{"formula": "YC2", "sg": "P6/mmm, #191", "xc": "DFT (LDA)", "density of states within about 0.2 eV of the Fermi level [states/eV per atom]": 0.404, "mean Fermi velocity [10⁵ m/s]": 6.373}